Q: What does HSE06 give for Ag$_3$Ga$_3$S$_8$Si (P-4)?
A: The net magnetic moment is 0.00 μB per atom.

Task: estimate the r2SCAN+rVV10 result for Cd$_2$STe (P3m1).
Answer: calculated band gap 0.45 eV

Task: estimate the r2SCAN+rVV10 result for La2Al2Ge3 (C2/m).
Answer: bulk modulus 73 GPa

Task: estimate the r2SCAN+rVV10 result for CrGaSe$_3$ (Pnma).
Answer: largest atomic moment 2.91 μB, magnetisation 0.00 T and lead of parallel spins over the best other order -3 meV per magnetic atom

Q: What does r2SCAN give for the (1 0 0) surface of Ag$_3$Ba$_3$Cd$_8$ (Immm)?
A: The surface energy is 0.61 J/m².

Q: What does r2SCAN give for Ba$_9$Ge$_4$O (I4/m)?
A: The bulk modulus is 27 GPa.

Q: What does r2SCAN give for Ni12Ga3Sn (P4/mmm)?
A: The density is 9.35 g/cm³, the energy above competing phases is 8 meV/atom, the cohesive energy is 4.46 eV/atom and the states at Fermi level is 0.56 per eV per atom.

Task: estimate the r2SCAN result for Y2NiGe6 (Cmce).
Answer: volume 18.9 Å³ per atom

Q: What does DD-r2SCANH with spin-orbit coupling give for Ag2HgSiTeS3 (Cm)?
A: The excess of the least direct gap over the band gap by DD-r2SCANH is 0.21 eV.

Task: estimate the r2SCAN result for Bi$_2$La$_3$Se (Immm).
Answer: root-mean-square Fermi velocity 5.80 10⁵ m/s, plasma frequency along a 2.88 eV, plasma frequency along b 3.30 eV and plasma frequency along c 3.08 eV

Task: estimate the r2SCAN result for O$_3$Ru (P6$_3$22).
Answer: net magnetic moment 0.00 μB per atom

Task: estimate the r2SCAN result for LiPb$_4$Pt (I4/mcm).
Answer: root-mean-square Fermi velocity 7.70 10⁵ m/s, plasma frequency along a 3.84 eV, plasma frequency along b 3.84 eV and plasma frequency along c 5.98 eV